According to transition-state theory with Eckart tunneling on PW6B95-D3(BJ)//ωB97X-D3(BJ), the gas-phase protolysis Ru(C2H5)Cp(CO)2 + HCl → RuCpCl(CO)2 + C2H6 (remark: the same calculation in ωB97M-V missed its lab check on rates; one step's saddle wasn't found in DFT) has a log10 k_HPL at 100 °C (k in cm³/molecule/s) of -24.7, a log10 k_HPL at 200 °C (k in cm³/molecule/s) of -22.3, a log10 k_HPL at 300 °C (k in cm³/molecule/s) of -20.8 and a log10 k_HPL at 400 °C (k in cm³/molecule/s) of -19.6.